Calculated properties

*NH2 + *O → *NH + *OH on the mixed Al/Ru-terminated RuAl(110) surface was studied in harmonic transition-state theory on rev-vdW-DF2 (remark: this method missed its lab check on barriers), where its log10 of the forward rate constant in site⁻¹ s⁻¹ at 200 °C and unit coverages equals 4.0, its log10 of the forward rate constant in site⁻¹ s⁻¹ at 300 °C and unit coverages equals 5.6, its log10 of the forward rate constant in site⁻¹ s⁻¹ at 400 °C and unit coverages equals 6.7 and its log10(k_rev/s⁻¹) at 300 °C, per site at unit coverages equals 5.0.

Within harmonic transition-state theory on rev-vdW-DF2, the reaction Rh(EtCp)(cod)* + O* → Rh(EtCp)* + cyclo[CH(O)CH2CH2CHCHCH2CH2CH]* on Rh(211) (cod: 1,5-cyclooctadiene) (remark: this method missed its lab check on barriers; an adsorbate's ring lies on the surface, and has nearly left its metal; the barrier may be far too high, as the path may not begin at the reactant's lowest pose; only an estimate, as no saddle converged) is found to have a log10 of the forward rate constant in site⁻¹ s⁻¹ at 200 °C and unit coverages of -9.4, a log10 of the forward rate constant in site⁻¹ s⁻¹ at 300 °C and unit coverages of -5.7, a log10 of the forward rate constant in site⁻¹ s⁻¹ at 400 °C and unit coverages of -3.0 and a log10(k_rev/s⁻¹) at 300 °C, per site at unit coverages of -12.7.

the bond-breaking step HCHO* → HCO* + hydrogen adatom on molybdenum (110) with a preadsorbed CH2CHCH2 density of 2.7 nm⁻² (supercell area of 1.12 nm²) was studied in harmonic transition-state theory on rev-vdW-DF2 (remark: this method missed its lab check on clean surfaces' barriers), where its log10 k_fwd (s⁻¹) at 200 °C equals 9.3, its log10 k_fwd (s⁻¹) at 300 °C equals 10.0, its log10 k_fwd (s⁻¹) at 400 °C equals 10.5 and its log10(k_rev/s⁻¹) at 300 °C, per site at unit coverages equals 3.5.

the reaction CH2CHCHCH* + O* → CH2CHCCH* + OH* on the Ir(100) surface was studied in harmonic transition-state theory on RPBE//rev-vdW-DF2, where its log10 of the forward rate constant in site⁻¹ s⁻¹ at 200 °C and unit coverages equals -0.3, its log10 of the forward rate constant in site⁻¹ s⁻¹ at 300 °C and unit coverages equals 2.1, its log10 of the forward rate constant in site⁻¹ s⁻¹ at 400 °C and unit coverages equals 3.7 and its log10(k_rev/s⁻¹) at 300 °C, per site at unit coverages equals -1.1.

Within harmonic transition-state theory on RPBE//rev-vdW-DF2, the reaction Ru(cyclo[C(C(CH3)2)CHCHC(CH3)CHCH])* → Ru* + cyclo[C(C(CH3)2)CHCHC(CH3)CHCH]* on Ru(0001) (remark: an adsorbate's ring lies on the surface, and has nearly left its metal; the barrier may be too low, as DFT didn't follow the whole path) is found to have a log10 k_fwd (s⁻¹) at 200 °C of 5.6, a log10 k_fwd (s⁻¹) at 300 °C of 6.7 and a log10 k_fwd (s⁻¹) at 400 °C of 7.4.

Within harmonic transition-state theory on optB88-vdW//rev-vdW-DF2, the reaction AlH3F* → AlH3* + F* on Al-terminated D023-ZrAl3(110) (remark: the same calculation in rev-vdW-DF2 missed its lab check on barriers) is found to have a log10 k_fwd (s⁻¹) at 200 °C of 11.2, a log10 k_fwd (s⁻¹) at 300 °C of 11.5, a log10 k_fwd (s⁻¹) at 400 °C of 11.7 and a log10(k_rev/s⁻¹) at 300 °C, per site at unit coverages of 9.5.

the reaction HfCp2(NH)Cl2* → HfCp2(NH)Cl* + Cl* on Hf/N-terminated HfN(100) was studied in harmonic transition-state theory on rev-vdW-DF2 (remark: this method missed its lab check on barriers; the saddle has no imaginary mode on a rigid slab), where its log10 k_fwd (s⁻¹) at 200 °C equals 9.0, its log10 k_fwd (s⁻¹) at 300 °C equals 9.5, its log10 k_fwd (s⁻¹) at 400 °C equals 9.8 and its log10(k_rev/s⁻¹) at 300 °C, per site at unit coverages equals 2.6.

the fragmentation of surface-bound SiI3N(CH3)2 into surface-bound N(CH3)2 and SiI3 on the silicon-terminated (10-11) face of MoSi2 in its hexagonal form was studied in harmonic transition-state theory on optB88-vdW//rev-vdW-DF2 (remark: the same calculation in rev-vdW-DF2 missed its lab check on barriers), where its log10 k_fwd (s⁻¹) at 200 °C equals -0.4, its log10 k_fwd (s⁻¹) at 300 °C equals 1.8, its log10 k_fwd (s⁻¹) at 400 °C equals 3.4 and its reactive sticking coefficient at 300 °C (log10) equals -8.3.

Within harmonic transition-state theory on r²SCAN+rVV10//rev-vdW-DF2, the reaction dmap* → CH3N(CH3)CH2C(CH3)O* + H* on Ni/Si-terminated NiSi(111) precovered with 10.4 O per nm² (1.16 nm² cell, dmap: 1-dimethylamino-2-propoxide) (remark: the same calculation in rev-vdW-DF2 missed its lab check on clean surfaces' barriers; the surface itself rearranges; the layer rearranges into a lower form than its reference; the layer has a lower arrangement that the search missed; counts from the reactant's rearranged layer; the search may have missed a lower arrangement of the layer; may include a further rebuilding of the surface) is found to have a log10 k_fwd (s⁻¹) at 200 °C of -4.7, a log10 k_fwd (s⁻¹) at 300 °C of -1.6 and a log10 k_fwd (s⁻¹) at 400 °C of 0.7.